Simulation summary

Si3H8* → SiH3SiHSiH3* + H* on CoSi2(111), Si-terminated, 1.3 iPr-amd nm⁻² precoverage, 1.49 nm² cell, iPr-amd: N,N'-diisopropylacetamidinate; rev-vdW-DF2; Si-H distance in the transition state (breaking bond): 1.65 Å; magnitude of the transition state's imaginary frequency (rigid slab): 265 cm-1; net Bader charge on the adsorbate in the transition state: -0.21 e; zero-point correction to the forward barrier: -0.09 eV
reaction SiH4* → SiH3* + H* on Si-terminated MnP-type RhSi(011) (axes b < a < c) precovered with 4.4 CH2CHCH2 per nm², surface cell area 1.58 nm²; rev-vdW-DF2 (remark: the saddle has no imaginary mode on a rigid slab; the saddle is mainly another motion than the bond's breaking); Si-H distance in the transition state (breaking bond): 1.58 Å; net Bader charge on the adsorbate in the transition state: 0.02 e; zero-point correction to the forward barrier: 0.02 eV
dissociation of adsorbed SiHCl3 into SiCl3* and H* on Si-terminated MoSi2(112) (tetragonal phase) bearing 4.0 N(CH3)2 per nm², surface cell area 1.24 nm²; rev-vdW-DF2 (remark: the barrier may be too low, as DFT didn't follow the whole path); Si-H distance in the transition state (breaking bond): 2.20 Å; magnitude of the transition state's imaginary frequency (rigid slab): 79 cm-1; net Bader charge on the adsorbate in the transition state: -0.73 e; zero-point correction to the forward barrier: -0.13 eV